DFT results

| crystal | symmetry | system | functional | remark | ¹¹⁵In isotropic hyperfine constant [MHz] | ¹¹⁵In dipolar hyperfine coupling T (A∥ = A_iso + 2T) [MHz] |
|---|---|---|---|---|---|---|
| bixbyite indium sesquioxide | - | carbon replacing oxygen (C_O), charge +3, spin 1/2, about C1 symmetry, nucleus: In with 5 O at 2.09 to 2.18 Å, 4.19 Å from the atom with the most spin | PBEsol on HSE06 geometries | this charge is never the stable one; the isotropic part lacks core polarization | 117 | 1.69 |
| indium gallium zinc oxide (InGaZnO₄) | P2/m | tungsten replacing indium complexed with a missing gallium atom (W_In–v_Ga), Ga and Zn ordered in rows, charge -1, spin 1/2, on the In site with 6 O at a mean 2.19 Å, about C1 symmetry, nucleus: In with 6 O at 2.13 to 2.31 Å, 3.34 Å from the atom with the most spin | DD-PBE0 on HSE06 geometries | sensitive to the k-mesh; the isotropic part lacks core polarization | 348 | 5.20 |
| indium(III) phosphide (InP) | - | phosphorus antisite on the indium site (P_In), charge +1, spin 1/2, about C3v symmetry, nucleus: In with 4 P at 2.55 to 2.57 Å, 2.57 Å from the atom with the most spin, mean of 3 alike | DFT-HSE06 | its structure isn't quite that of the measured centre; rough, as it's sensitive to the k-mesh; the isotropic part lacks core polarization | -5.08 | 5.44 |